crystal; symmetry; functional; mean longitudinal polar phonon [meV]
orthorhombic La3SiN4F; Pnma; r²SCAN; 57
defect chalcopyrite HgGa2Se4; I-4; r2SCAN+rVV10 and r2SCAN; 20
tetragonal ordered ZnSn0.5Ge0.5N2; I-4; r²SCAN; 78
orthorhombic LuCuS2; Pnma; r²SCAN; 33
rhombohedral Sr9As4S15; R3m; r2SCAN+rVV10 and r2SCAN; 31
rhombohedral K3Cu3P2; R-3m; r²SCAN; 18
antifluorite lithium selenide; Fm-3m; r²SCAN; 48
tetragonal Li2CaGeO4 (lithium calcium germanate); I-42m; r²SCAN; 69